Calculated properties

Calculations on the reaction of TaF₅ with Si₂H₆ to form Ta(SiH₃)F₄ and SiH₃F in the gas phase with ωB97M-V//ωB97X-D3(BJ) (remark: not checked against measurements) yield a reaction enthalpy at 298 K of 44.4 kJ/mol, a Gibbs energy of reaction at 100 °C and 1 bar of 36.8 kJ/mol, a Gibbs energy of reaction at 200 °C and 1 bar of 35.3 kJ/mol, a Gibbs energy of reaction at 300 °C and 1 bar of 33.9 kJ/mol and a Gibbs energy of reaction at 400 °C and 1 bar of 32.6 kJ/mol.
With PBE0-D3(BJ), we obtain for the gas-phase reaction Al(dmap)(CH3)2 → Al(CH3)2 + dmap (dmap: 1-dimethylamino-2-propoxide) (remark: not checked against measurements) a reaction enthalpy at 298 K of 541.0 kJ/mol and a reaction entropy at 298 K and 1 bar of 215 J/(mol K).
With CCSD(T)//PBE0-D3(BJ), we obtain for the gas-phase reaction CH3C(CH3)NCCH → CH3C(CH2)NCCH + H a reaction enthalpy at 298 K of 364.6 kJ/mol.
With r2SCAN-D4//PBE0-D3(BJ), we obtain for the gas-phase reaction RhI3 + H2 → RhHI2 + HI (remark: not checked against measurements; a ground state's spin is unsure) a reaction enthalpy at 298 K of 63.4 kJ/mol.
With ωB97M(2)//PBE0-D3(BJ), we obtain for the gas-phase reaction PH2(iBu) → PH + isobutane (remark: not checked against measurements) a reaction enthalpy at 298 K of 191.8 kJ/mol.
With r2SCAN-D4//PBE0-D3(BJ), we obtain for the gas-phase reaction SiHMe(OEt)2 → SiH2Me(OEt) + MeCHO (remark: not checked against measurements) a reaction enthalpy at 298 K of 178.0 kJ/mol.
Calculations on the metathesis reaction GeCl₄ + SiH(CH₃)₃ → GeHCl₃ + SiCl(CH₃)₃ in the gas phase with r2SCAN-D4//ωB97X-D3(BJ) (remark: not checked against measurements) yield a reaction enthalpy at 298 K of -55.7 kJ/mol.
Calculations on the gas-phase ligand redistribution reaction Si(CH₃)₃(N(CH₃)₂) + BH₃ → SiH(CH₃)₂(N(CH₃)₂) + BH₂CH₃ with PW6B95-D3(BJ)//ωB97X-D3(BJ) (remark: not checked against measurements) yield a reaction enthalpy at 298 K of -12.2 kJ/mol.